- Na-Mg-In compound Na3Mg2In3 in P-62m, no. 189: r2SCAN+rVV10 shear modulus 17 GPa, Young's modulus 42 GPa
- C2H6N4S2 in C2/c, no. 15: r2SCAN+rVV10 shear modulus 5 GPa, Young's modulus 15 GPa
- Mg-Rh-Ga compound Mg3Rh3Ga in Cmmm, no. 65: r2SCAN shear modulus 57 GPa, Young's modulus 144 GPa
- GeNbTe6 in Pm, no. 6: r2SCAN+rVV10 shear modulus 16 GPa, Young's modulus 41 GPa
- Ta-Nb-Re compound Ta4NbRe3 in Pmmm, no. 47: r2SCAN shear modulus 126 GPa, Young's modulus 328 GPa
- Pd-Al compound PdAl in P2_13, no. 198: r2SCAN shear modulus 73 GPa, Young's modulus 191 GPa
- yttrium zirconium nitride (Y3ZrN4) in C2/m, no. 12: r2SCAN shear modulus 143 GPa, Young's modulus 343 GPa
- Y-Pd-Zn compound Y6Pd2Zn in Immm, no. 71: r2SCAN shear modulus 22 GPa, Young's modulus 59 GPa
- calcium iridium germanide (Ca3Ir4Ge4) in I-43m, no. 217: PBEsol shear modulus 43 GPa, Young's modulus 116 GPa
- Mg2Ge3O8 in C2/m, no. 12: r2SCAN+rVV10 shear modulus 62 GPa, Young's modulus 164 GPa
- scandium chromium tungsten oxide (Sc11CrW12O48) in P2/m, no. 10: r2SCAN+U shear modulus 103 GPa, Young's modulus 267 GPa
- Ba2GeTe2Se2 in P2_1/m, no. 11: r2SCAN+rVV10 shear modulus 15 GPa, Young's modulus 38 GPa